InGaSSe, sheet, -0.75% biaxial strain in its plane; HSE06@PBE (remark: doubtful); ionisation energy 6.1 eV
Ga3TeSeS, sheet, +3% biaxial strain in its plane; PBE; ionisation energy 5.3 eV
SnGeSeTe, nanosheet, uniaxially strained by +3% along a shortest lattice vector; HSE06@PBE (remark: doubtful); ionisation energy 5.0 eV
CuBr (copper bromide), nanosheet; revTPSS; ionisation energy 5.2 eV
NbOBrI, nanosheet, isotropic in-plane strain of -0.75%; PBEsol; ionisation energy 5.5 eV
HfTe2I2, nanosheet; r2SCAN+D3(BJ); ionisation energy 5.5 eV
WMoS4 (tungsten molybdenum sulfide), nanosheet, isotropic in-plane strain of +1%; r2SCAN; ionisation energy 5.9 eV
Sn2SSe3, nanosheet; HSE06 (remark: doubtful); ionisation energy 6.7 eV
W2Te3S, sheet, +1.5% biaxial strain in its plane; LDA (remark: doubtful); ionisation energy 5.3 eV
AlCl3 (aluminum chloride), nanosheet, isotropic in-plane strain of +2%; PBE; ionisation energy 8.1 eV
ZrSSe, sheet; r2SCAN; ionisation energy 6.2 eV
HfS3 (hafnium sulfide), nanosheet; PW91; ionisation energy 6.0 eV
GeSc2Se2Te2, nanosheet; r2SCAN (remark: doubtful); ionisation energy 5.4 eV
WCrO6 (tungsten chromium oxide), nanosheet, constrained to the WMoO6 lattice; PBE+U (remark: doubtful); ionisation energy 8.9 eV
Tl2ClI, sheet, +6% biaxial strain in its plane; HSE06@PBE (remark: doubtful); ionisation energy 6.1 eV
RbI (rubidium iodide), nanosheet; PBE; ionisation energy 5.6 eV